Computed values

formula & symmetry & system & expt. & method & remark & result \\
\hline
SrZnO$_{2}$ & Pnma & N on the O site ($\mathrm{N_{O}}$), 4c (0.26, 0.25, 0.46) & - & HSE06 & - & charge-state transition level (+1/0) referenced to the VBM 0.68 eV; charge-state transition level (+1/0) under the CBM 3.17 eV; charge-state transition level (0/−1) referenced to the VBM 2.09 eV; charge-state transition level (0/−1) under the CBM 1.75 eV \\
CaScO(BO$_{3}$) & Pnma & (210)-oriented surface, 3 O termination above OB & - & r2SCAN & - & energy of occupied surface states above the valence band maximum 0.13 eV; directionally averaged tensile surface stress 0.8 N/m \\
PbSnTe$_{2}$ & R3m & Te-on-Pb antisite defect ($\mathrm{Te_{Pb}}$), defect formation energy minimized over growth conditions & - & r2SCAN+rVV10 with HSE06 band edges & further charges may be stable & defect formation energy E^f for a mid-gap Fermi level 0.08 eV \\
TiS2 & R-3m & (0001) surface, ending in S over Ti, from the bulk band edges & - & HSE06 & - & electron affinity (EA) 5.64 eV \\
α-quartz SiO$_{2}$ & P3$_{2}$21 & vacancy–C complex ($\mathrm{V_{O}}$–$\mathrm{C_{O}}$) & - & PBE0 & C_O–v_O(+1) has rearranged away from the named sites; C_O–v_O(0) has rearranged away from the named sites & charge-state transition level (+1/0) referenced to the VBM 4.12 eV \\
huntite CaMg$_{3}$(CO$_{3}$)$_{4}$ & - & Mn on the Mg site ($\mathrm{Mn_{Mg}}$) & - & r2SCAN with HSE06 band edges & - & zero-phonon energy for electron capture at a centre of charge +1 4.94 eV; reorganisation energy λ for electron capture by a centre of charge +1 1.34 eV; avg. phonon energy (e⁻ capture at q = +1) 95 meV; configuration-coordinate crossing-point barrier for electron capture by the +1 charge state 2.42 eV; E$_{em}$ (radiative e⁻ capture, initial charge +1) 3.60 eV; FWHM at 300 K of the luminescence from electron capture by a centre of charge +1 0.86 eV \\
K$_{4}$ZnAs$_{2}$ & R$\bar{3}$m & K interstitial ($\mathrm{K_{i}}$) & - & HSE06 & - & charge-state transition level (+1/0) referenced to the VBM 1.37 eV; charge-state transition level (+1/0) under the CBM 0.06 eV \\
(0001) ordered W$_{0.5}$Mo$_{0.5}$S$_{2}$ surface & P$\bar{3}$m1 & S termination above W, S, S and Mo, from the bulk band edges & - & HSE06 & - & electron affinity (EA) 4.20 eV \\
(001) FeCo$_{6}$Al$_{5}$ surface & Cmmm & 3 Al termination above 3 Co and, on the other side, 3 Co termination above FeAl$_{2}$ & - & r2SCAN & - & average surface energy 2.62 J/m²; average isotropic surface stress (positive = tensile) 2.8 N/m \\
(010) Y$_{2}$Se$_{2}$S surface & Immm & Y$_{2}$Se$_{2}$S termination above Y$_{2}$Se$_{2}$S, from the bulk band edges & - & r2SCAN+rVV10 & - & valence band maximum below the vacuum level 5.55 eV \\
Nd2Ti2O5S2 & I4/mmm & F on O's site, site 8g at 0 0.5 0.1, in the growth that favours it most & - & r2SCAN with HSE06 band edges & further charges may be stable & formation energy at the VBM for charge state +1 -1.38 eV \\
(110) GdMoO$_{4}$Cl surface & C2/m & Cl termination above O & - & r2SCAN & - & energy of occupied surface states above the valence band maximum 0.24 eV; directionally averaged tensile surface stress 0.2 N/m \\
MgAlO(PO$_{4}$) & P2$_{1}$/c & (100)-oriented surface, Mg termination above O & - & r2SCAN & - & energy of occupied surface states above the valence band maximum 1.14 eV; onset of empty surface states below the bulk CB edge 0.40 eV; directionally averaged tensile surface stress -0.7 N/m \\
In(TeO$_{3}$)F & P2$_{1}$/c & neutral In vacancy ($\mathrm{V_{In}}$), In-rich conditions & - & r2SCAN+rVV10 & - & formation enthalpy 7.95 eV \\
ordered Mg$_{0.5}$Zn$_{0.5}$O & Pmc2$_{1}$ & Li on the Mg site ($\mathrm{Li_{Mg}}$) & - & HSE06 & further charges may be stable & FWHM at 300 K of the luminescence from electron capture by a centre of charge 0 0.60 eV \\
(110) Ag$_{2}$SiS$_{3}$ surface & Cmc2$_{1}$ & 2 S termination above Si, from the bulk band edges & - & r2SCAN & - & valence band maximum below the vacuum level 5.90 eV \\
(100) Sr$_{3}$Al$_{4}$O$_{9}$ surface & P$\bar{1}$ & O termination above Sr & - & r2SCAN & - & surface energy per unit area 0.85 J/m² \\
InBr$_{3}$ & R$\bar{3}$ & Zn on the In site ($\mathrm{Zn_{In}}$) & - & r2SCAN+rVV10 with HSE06 band edges & - & zero-phonon energy for electron capture at a centre of charge 0 2.88 eV; reorganisation energy λ for electron capture by a centre of charge 0 1.13 eV; avg. phonon energy (e⁻ capture at q = 0) 18 meV; lower limit on the Huang–Rhys factor for electron capture by a center of charge 0 64.0; configuration-coordinate crossing-point barrier for electron capture by the 0 charge state 0.67 eV; E$_{em}$ (radiative e⁻ capture, initial charge 0) 1.75 eV \\
(100) CaMoSiO$_{5}$ surface & C2/c & O termination above O and CaMoSiO & - & r2SCAN+U & - & outward shift δz of outer O atoms with respect to mid-slab -0.16 Å \\
Ca3SiO & Imma & Si on O's site, in the growth that favours it most & - & r2SCAN with HSE06 band edges & further charges may be stable & defect formation energy E^f for a mid-gap Fermi level 3.91 eV \\
(100) YNiGa surface & Pnma & half a plane of Y termination above Y & - & r2SCAN & - & electron work function 2.81 eV \\
ordered Hf$_{0.5}$Ti$_{0.5}$O$_{2}$ & P2/c & Cl on the O site ($\mathrm{Cl_{O}}$), Wyckoff position 4g (0.24, 0.08, 0.59), chemical potential limit giving the lowest defect formation energy & - & r2SCAN with HSE06 band edges & further charges may be stable & formation energy at the VBM for charge state +1 -1.27 eV \\
ZB GaAs & - & Se–C complex ($\mathrm{Se_{As}}$–$\mathrm{C_{As}}$) & - & HSE06 & - & magnetic moment (q = 0) 0 μB \\
hcp Zn & P63/mmc & (0001) surface, ending in Zn over Zn & surface energy = 0.575 J/m² (hcp, single crystal, (0001) face, cleavage) & r2SCAN & - & surface energy per unit area 0.39 J/m² \\
wurtzite GaN & P63mc & Zn on Ga's site next to interstitial F & - & HSE06 & Zn_Ga–F_i can rearrange into a lower defect & charge-state transition level (0/−1) referenced to the VBM 1.31 eV; charge-state transition level (0/−1) under the CBM 1.89 eV; charge-state transition level (−1/−2) referenced to the VBM 1.45 eV; charge-state transition level (−1/−2) under the CBM 1.75 eV \\
YAlTeO$_{6}$ & P$\bar{3}$1c & O vacancy ($\mathrm{V_{O}}$) & - & r2SCAN with HSE06 band edges & further charges may be stable & zero-phonon energy for electron capture at a centre of charge +1 3.21 eV; reorganisation energy λ for electron capture by a centre of charge +1 1.34 eV; avg. phonon energy (e⁻ capture at q = +1) 65 meV; lower limit on the Huang–Rhys factor for electron capture by a center of charge +1 20.7; configuration-coordinate crossing-point barrier for electron capture by the +1 charge state 0.65 eV; E$_{em}$ (radiative e⁻ capture, initial charge +1) 1.87 eV \\
(0001) NbAs surface & P$\bar{6}$m2 & half a plane of As termination above Nb & - & r2SCAN & - & electron work function 5.35 eV \\
AlCr2Se4 & Fd-3m & (111) surface, ending in half a plane of Cr over Al & - & r2SCAN & - & surface energy per unit area 0.57 J/m² \\
(001) ordered Cd$_{0.5}$Zn$_{0.5}$Se surface & P$\bar{4}$m2 & half a plane of Cd termination above Se, from the bulk band edges & - & HSE06 & - & electron affinity (EA) 3.90 eV \\
NbS4 & C2/c & Nb vacancy & - & HSE06 & further charges may be stable; From another starting structure this defect rearranged the whole cell, so a lower form exists, its energies are upper limits, and its levels may be wrong & charge-state transition level (0/−1) referenced to the VBM 0.91 eV; charge-state transition level (0/−1) under the CBM 0.70 eV; charge-state transition level (−1/−2) referenced to the VBM 1.45 eV; charge-state transition level (−1/−2) under the CBM 0.15 eV \\
beta-Ga$_{2}$O$_{3}$ & C2/m & Ti–Si complex ($\mathrm{Ti_{Ga}}$–$\mathrm{Si_{Ga}}$) & - & r2SCAN & - & E$_{rel}$ (lowest found at r = 4.47 Å, q = +2, zero at the nearest pair) -0.02 eV \\
As2Te3 & R-3m & - & - & r2SCAN+rVV10 & - & exfoliation energy per unit area 22.1 meV/Å^2; layer exfoliation energy (ΔE$_{exf}$) 63 meV atom⁻¹; ionisation energy of the monolayer 5.00 eV \\